Simulation summary

formula & symmetry & functional & lowest optical phonon at the zone centre (negative if imaginary) [cm⁻¹] \\
\hline
Hf6CoSe2 & P-62m & MACE-MPA-0 (machine-learned potential) & 67.33 \\
zinc silicon nitride & P$\bar{6}$m2 & DFT-LDA & -232.9 \\
NiZrMg & P$\bar{6}$2m & DFT (PBEsol) & 90.36 \\
CrSnInCl$_{6}$ & P3 & r2SCAN+rVV10 & 18.27 \\
Au$_{4}$SrSb$_{4}$ & I4/m & DFT (PBEsol) & -26.41 \\
CS$_{14}$ & R$\bar{3}$m & r2SCAN+D3(BJ) & 33.82 \\
Ca2CdTe3 & Immm & r2SCAN meta-GGA & -31.19 \\
In$_{6}$BaSi$_{2}$ & P4/mmm & DFT (PBEsol) & 29.19 \\
LuRuZn4 & F-43m & rVV10 & 88.33 \\
CuAgBr$_{6}$ & P312 & PET-MAD-S 1.6 (machine-learned potential) & 37.75 \\
ordered ZrSn$_{0.5}$Si$_{0.5}$O$_{4}$ & Imm2 & SevenNet-0+D3(BJ) (machine-learned potential) & 81.12 \\
Nb3TaC3 & R3m & MACE-MPA-0 (machine-learned potential) & 67.89 \\
Cr$_{2}$W$_{3}$Ta$_{3}$ & Immm & DFT (PBEsol) & 94.16 \\
YCuSn2S4 & P2/m & SevenNet-l3i5 (machine-learned potential) & -101.5 \\
Mn$_{2}$TiB$_{4}$ & Immm & PET-OMat-S (machine-learned potential) & 210.8 \\
NiPt$_{4}$Fe$_{4}$Mn & P4mm & PET-OMat-S (machine-learned potential) & 43.98 \\
Mg3Pt4Ga & P4/mmm & DFT (PBEsol) & 50.04 \\
Sr2MgHg3 & Cm & MACE-MPA-0 (machine-learned potential) & 28.16 \\
CoFe$_{2}$Ge & P4/mmm & optPBE-vdW & 137.9 \\
Zn2SbTi3O8 & R-3m & DFT (PBEsol) & 52.94 \\
neptunium nitride & P6$_{3}$/mmc & DFT (PBEsol) & 44.94 \\
WTaSi$_{2}$C$_{4}$ & P3m1 & PET-OMAD-S (machine-learned potential) & 80.34 \\
MnUSr$_{2}$O$_{6}$ & Fm$\bar{3}$m & SevenNet-l3i5 (machine-learned potential) & -173.4 \\
CuCo$_{3}$ & Pmmn & EAM (force field) & 127.7 \\